Simulation summary

rhombohedral K₄CaAl₂H₁₂ (space group R3̄m, #166) was studied in DFT-HSE06, where its calculated least direct gap equals 4.27 eV.

YMn3O5 (space group P3m1) was studied in DFT-r2SCAN, where its calculated least direct gap equals 0.53 eV.

Within DFT-r2SCAN, tetragonal Fe₂AgGe (space group I4/mmm, #139) is found to have an energy of formation of 0.2 eV per atom.

orthorhombic HfZr₂N₄ (space group Pnma, #62) was studied in DFT-r2SCAN, where its calculated least direct gap equals 1.44 eV.

triclinic FeSi₃P₅ (space group P1, #1) was studied in r2SCAN+rVV10, where its energy of formation equals -0.2 eV per atom.

tetragonal CaCdO₂ (space group P4/mmm, #123) was studied in DFT-r2SCAN, where its energy of formation equals -2.3 eV per atom.

monoclinic YW₄B (space group C2/m, #12) was studied in DFT-r2SCAN, where its net moment equals 0.0 μB per atom.

Within r2SCAN+U, tetragonal Cu₃MgGe₂O₈ (space group P4₃2₁2, #96) is found to have a largest atomic moment of 0.72 μB, a magnetisation of 0.04 T and a lead of parallel spins over the best other order of -4 meV per magnetic atom.

Within DFT-r2SCAN, the (301) facet of tetragonal Mo₃N₂₀ (space group I4₁/amd, #141) is found to have a surface energy of 0.2 J/m².

rhombohedral Ru₂Be₁₇ (space group R3̄m, #166) was studied in a learned potential, harmonic, on a structure that the potential relaxed and DFT didn't, where its lowest optical phonon at Γ (negative if imaginary) by a learned potential equals 128 cm⁻¹, its highest phonon at Γ without the LO shift by a learned potential equals 870 cm⁻¹, its lowest phonon among the waves that double the cell (negative if imaginary) by a learned potential equals 123 cm⁻¹, its most imaginary phonon (negative, or 0 if there is none) by a learned potential equals 0 cm⁻¹, its top of the phonon spectrum by a learned potential equals 884 cm⁻¹ and its mean phonon frequency by a learned potential equals 492 cm⁻¹.

In2TaO5 (space group P-1) was studied in DFT-r2SCAN, where its density equals 7.61 g/cm³, its energy above competing phases equals 50 meV/atom and its cohesive energy equals 5.68 eV/atom.

rhombohedral Ca₂In (space group R3̄m, #166) (NSP calculation) was studied in DFT-r2SCAN, where its calculated band gap equals 0.0 eV.